Calculated properties

The (100) facet of Zn₂SnGeAs₄ [I4̄] (14.4 Å thick) was studied in r2SCAN+D3(BJ), where its conduction band minimum below the vacuum level equals 4.62 eV.